Computed values

crystal, symmetry, case, functional, remark, result
tetragonal lanthanum tantalate (LaTaO4), I41/amd, -, r2SCAN0, -, calculated band gap 7.1 eV
LaTaAs, P4/nmm, -, DFT-r2SCAN, -, "Drude plasma energy (mean over directions) 3.906 eV; Drude plasma energy (in the basal plane) 4.357 eV; Drude plasma energy (along c) 2.792 eV; resistivity times mean free path, ρλ (mean over directions) 13.91 10⁻¹⁶ Ω m²; resistivity times mean free path, ρλ (in the basal plane) 11.01 10⁻¹⁶ Ω m²; resistivity times mean free path, ρλ (along c) 29.42 10⁻¹⁶ Ω m²"
trigonal CoNi3Pd2, P3m1, on the lattice of CoNi3Cu2, DFT (LDA), -, density of states within about 0.2 eV of the Fermi level 1.303 states/eV per atom; spin polarisation near the Fermi level -51.94 %; largest spin moment on one atom 1.564 μB
monoclinic W4Se3STe4, Cm, -, r2SCAN+D3(BJ), doubtful, electron effective mass 0.57 electron masses
tetragonal Na2CdCl2Br2, I4/mmm, -, PET-OMat-S+D3(BJ) (machine-learned potential), -, formation energy -1.5 eV per atom
trigonal V2Ru, P-3m1, -, DFT-PBEsol, -, phonon-limited resistivity at 300 K 13 μΩ cm
A15 Ta3Au, Pm-3n, "+1% uniaxial strain along [001], other dimensions held", DFT-PBEsol, -, lowest optical phonon at the zone centre (negative if imaginary) 70.77 cm⁻¹
monoclinic Cu2ZnSiS2Se2, C2, -, DFT-r2SCAN, -, hole mass (harmonic mean over directions) 0.474 m_e
tetragonal Pd5Ni, P4/mmm, -, DFT-r2SCAN, -, volume 14 Å³ per atom
VGe2W3, P4/mmm, -, rev-vdW-DF2, -, volume 15 Å³ per atom
trigonal SnZnTe2, P3m1, -, DFT-r2SCAN, -, hole mass (harmonic mean over directions) 0.233 m_e
HfSiCSn, R3m, -, MS2, doubtful: it includes the strain energy of another functional's geometry, formation energy 0.6 eV per atom
tetragonal ordered Mg0.5Cd0.5Te, P-4m2, +1.2% biaxial strain in the (001) plane, PBEsol+D3, -, "energy relative to the unstrained cell 0.879 meV/atom; mean in-plane stress, positive in tension 0.392 GPa"
MnCuFe2Pt2Ni6, I4mm, -, MACE-MPA-0 (machine-learned potential), -, volume 12 Å³ per atom
orthorhombic YGe3, Cmcm, "+2.4% biaxial strain in the (010) plane, other dimensions held", DFT-PBEsol, -, "density of states within about 0.2 eV of the Fermi level 0.338 states/eV per atom; energy relative to the unstrained cell 13.71 meV/atom; mean in-plane stress, positive in tension 4.289 GPa"
monoclinic CaNi3ZnAl, P2/m, -, DFT-HSE06, -, calculated band gap 0.0 eV